DFT results

According to r²SCAN (VASP), Ca_Al at the (111) intrinsic stacking fault in AlSb (F-43m, cubic) (charge state -1) (remark: not checked against measurements; uncertain by about 0.005 eV from the potential step across the fault) has a segregation energy (on the site nearest the fault plane, negative if bound, from the side of the polar fault on which the guest's energy is lower) of -0.129 eV.

At the DFT-r2SCAN level, Y_Cu at the (111) CTB in Cu (Fm-3m, cubic) (remark: not checked against measurements) shows a segregation energy (on the site nearest the fault plane, negative if bound) of -0.035 eV.

According to HSE06 on r²SCAN geometries, Sc_In at the (110) APB in InP (F-43m, cubic) (translated along the interface relative to the ideal geometry, total charge 0) (remark: not checked against measurements) has a segregation energy (on the site nearest the fault plane, negative if bound) of 0.768 eV and a segregation energy (on the lowest site near the fault, negative if bound) of -0.056 eV.

At the PBEsol on r²SCAN geometries level, Tl_Al at the (0001) I2 stacking fault in AlN (P63mc, hexagonal) (charge state 0) (remark: not checked against measurements) shows a segregation energy (on the site nearest the fault plane, negative if bound) of -0.306 eV.